Computed values

Crystal	Space group	Case	Functional	Remark	Result
a-LaAlO₃	-	reaction La-O + HCl → La-Cl + H-O of one molecule with one La-O bond, at a representative 2.7 Å La–O bond, with the attacked La coordinated by 7 O, and the leaving O by 2 Al and 2 La at 77°, 92° and 134° to that bond	r2SCAN+rVV10	this method missed its lab check on reaction energies; a learned potential made the glass; other bonds change too; the search is unsure in glasses with a metal; the molecule falls apart with no barrier; the attacked bond doesn't fully break; includes a lasting rearrangement of the glass	ΔE_r with respect to the isolated gas molecule and the empty glass host (exothermic if < 0) -0.40 eV
Hf₀.₅Zr₀.₅O₂:Sr (Pca2₁, 3.12% cation-site substitution, 1.56% of O sites vacant for charge balance)	-	film constrained in plane to the (111) net of the polar phase, biaxially strained by -2%, own lowest-energy orientation, alloy modeled by one Zr₁₆Hf₁₅SrO₆₃ SQS	DFT (PBEsol)	not checked against measurements	calculated E_gap (counting any defect levels) 3.61 eV
aluminium nitride	-	Al-site B paired with Al-site Li, charge 0, spin 1, about C1 symmetry, nucleus: Al with 4 N at 1.87 to 1.91 Å, 4.57 Å from the atom with the most spin	hybrid DFT (HSE06)	the isotropic part lacks core polarization	²⁷Al isotropic hyperfine coupling constant -12.9 MHz; ²⁷Al anisotropic hyperfine constant b (A∥ = a + 2b) 0.48 MHz
molybdenum monocarbide	P6̄m2	Fe impurity, chemical potentials bounded by the elemental phases or spontaneous vacancy formation, competing compounds not considered	RPBE on r2SCAN geometries	the same calculation in r2SCAN missed its lab check; this route is in doubt	activation energy for C-vacancy-mediated diffusion at equilibrium under Mo-rich conditions, referenced to the most stable site 5.96 eV; C-rich equilibrium activation enthalpy of diffusion via V_C, with its most stable site as the zero of energy 7.06 eV